Calculations on a 2D form of magnesium cadmium chloride MgCd2Cl6 in C2/m, no. 12 (thickness of 2 layers) with HSE06+D3 yield a mean nearest-neighbour distance of 2.568 Å, a thickness d from the bottommost to the topmost atom of 8.956 Å and an avg. interlayer spacing of 6.038 Å. Calculations on the (001) facet of plutonium telluride PuTe2 in P4/nmm, no. 129 (8.7 Å slab) with PBEsol yield a mean nearest-neighbour distance of 3.164 Å, a film thickness measured between the outermost atomic centers of 6.437 Å and a closest atom–atom distance of 3.086 Å. Calculations on the (101) facet of neodymium cobalt phosphide NdCo2P2 in I4/mmm, no. 139 (3.5 Å slab) with PBEsol yield a mean nearest-neighbour distance of 2.260 Å, a film thickness measured between the outermost atomic centers of 2.572 Å and a closest atom–atom distance of 2.131 Å. Calculations on a (100)-oriented intermetallic PtAl3 surface in Pnma, no. 62 (10.2 Å slab) with r2SCAN yield a mean nearest-neighbour distance of 2.489 Å, a film thickness measured between the outermost atomic centers of 8.822 Å and a closest atom–atom distance of 2.447 Å.